Computed values

We ran r2SCAN+rVV10 on Si₂N₂O (110) covered by BaAg₅ (112̄1) and found that its minimum distance across the interface d_min is 2.18 Å and its interface dipole potential is -1.93 eV.
We ran r2SCAN+rVV10 on ZrMo₂O₈ (001) covered by ScAl₃ (110) and found that its minimum distance across the interface d_min is 1.78 Å and its interface dipole potential is -1.66 eV.
We ran r2SCAN+rVV10 on the CuAlTe₂ (001)/cubic CdS (100) interface, coincidence cell 2 (remark: not checked against measurements) and found that its Ev(CuAlTe₂) - Ev(CdS) is 1.78 eV and its Ec(CuAlTe₂) - Ec(CdS) is 1.82 eV.
We ran r2SCAN+rVV10 with HSE06 band edges on P-4m2 InGaAs2(112) [zincblende (110)] on Pmc21 AlInN2(100) [wurtzite (11-20)] and found that its Ev(InGaAs₂) - Ev(AlInN₂) is 1.28 eV and its Ec(InGaAs₂) - Ec(AlInN₂) is -0.68 eV.
When a Ta₂Se contact on diamond (100) is calculated with r2SCAN meta-GGA, the areal energy density of the interface is 3.54 J/m^2.
When NiAl (110) deposited on rutile-type SnO₂ (101) is calculated with r2SCAN+rVV10 (remark: the interface didn't stay intact; this method failed its lab check), the reversible work per unit area to separate the interface into two free surfaces is 2.48 J/m^2, the adhesion energy Wad (capped at twice the metal's surface energy) is 2.48 J/m^2 and the equilibrium contact angle is 76 deg.
When a vertical BiI₃/PtSTe heterostructure of monolayers is calculated with HSE06 with r2SCAN's spin-orbit shift, the calculated Eg(PtSTe) is 1.230 eV and the calculated Eg(BiI₃) is 2.164 eV.
When V2C on Si(111) is calculated with r2SCAN meta-GGA, the areal energy density of the interface is 1.35 J/m^2.
When Cu (100) covered by MgAl₂O₄ (100) is calculated with r2SCAN+rVV10 (remark: this method missed its lab check), the bulk static εzz of the film material (z along the film normal) is 7.88 and the bulk high-frequency dielectric constant of the film material along the film normal is 2.94.
When the Ca₂N/h-BN monolayer junction is calculated with r2SCAN+rVV10, the unrelaxed W_sep is 0.146 J/m^2, the monolayer–substrate separation is 4.42 Å, the WF of the contact is 3.556 eV and the change in vacuum level upon adsorption of the 2D material is -0.569 eV.
We ran r2SCAN+rVV10 on SrZn₂P₂ (0001) covered by Nb₄N₅ (100) (remark: this method failed a lab check: work of separation) and found that its work per unit area to separate the interface into two free surfaces is 1.59 J/m^2.
We ran r2SCAN+rVV10 with HSE06 band edges on the t-ZrO₂ (001)/RuP₂ (101) interface and found that its Ev(ZrO₂) - Ev(RuP₂) is -3.68 eV and its Ec(ZrO₂) - Ec(RuP₂) is 0.97 eV.
When the Lu₂SiO₅ (101̄)/AgAlTe₂ (101) interface is calculated with r2SCAN+rVV10 with HSE06 band edges, the Ev(Lu₂SiO₅) - Ev(AgAlTe₂) is -3.15 eV and the Ec(Lu₂SiO₅) - Ec(AgAlTe₂) is 1.41 eV.
When the Ag₂GeS₃ (100)/PbF₂ (111) interface is calculated with r2SCAN+rVV10 with HSE06 band edges, the Ev(Ag₂GeS₃) - Ev(PbF₂) is 1.65 eV.
We ran r2SCAN+rVV10 on hexagonal CdSe (0001)A covered by MgTiO₃ (0001) and found that its work per unit area to separate the interface into two free surfaces is 0.91 J/m^2, its minimum distance across the interface d_min is 2.42 Å and its interface dipole potential is -1.97 eV.
When Mg₃NF₃ (100) covered by FeSi (100) is calculated with r2SCAN+rVV10, the work per unit area to separate the interface into two free surfaces is 2.19 J/m^2, the minimum distance across the interface d_min is 1.99 Å and the interface dipole potential is 1.74 eV.